Simulation summary

Formula, Case, Theory, Remark, Nuclear quadrupole interaction constant C_Q(¹¹⁵In) [MHz]
amorphous InGaZnO4 of low density (5.24 g/cm³), "In atom (bonded to 5 O; 3.88 Å from the defect) at an O vacancy holding two H (charge 0; as two H on metals; the missing O was bonded to 2 Ga and 1 Zn; nearest metals Ga at 1.9 Å, Zn at 2.1 Å, Ga at 2.2 Å, In at 3.4 Å and Ga at 3.7 Å)", HSE06 on r²SCAN geometries, "such values missed their lab check, which had only other elements; a learned potential made the glass", 301